r2SCAN meta-GGA run on m-HfO2, iron at an interstitial site (Fe_{i}), most stable configuration of each charge state (remark: not checked against measurements) finished: (+2/+3) thermodynamic transition level above the valence band edge = 1.49 eV, pressure coefficient of the (+3/+2) charge transition level with respect to the valence band edge = -3 meV/GPa, pressure coefficient of E_C − ε(+3/+2) = 8 meV/GPa